DFT results

According to LAK, a sheet of MoS2 has a lowest ω$_{opt}$(Γ) (< 0 if imaginary) of 279.2 cm-1.
At the PW91 level, monoclinic WNb$_{3}$O$_{8}$ (space group P2/m, #10) ((001) plane strained biaxially by -1%) shows a density of states within about 0.4 eV of the Fermi energy of 0.425 states/eV per atom.